At the DFT (r2SCAN) level, AlGaSb2 (Pmm2) (remark: doubtful) shows a mean electron mass of 0.15 electron masses.
At the DFT (r2SCAN) level, Cd4BeS4Se (R3m) shows a mean electron mass of 0.17 electron masses.